trigonal LuLiTe<sub>2</sub> (P-3m1) was studied in r²SCAN+D3(BJ)-ATM, where its static ε<sub>r</sub> equals 17.3.
Within GGA-PBEsol, monoclinic SnSr<sub>3</sub>Li<sub>4</sub>GeN<sub>6</sub> (Cm) is found to have a static ε<sub>r</sub> of 25.1.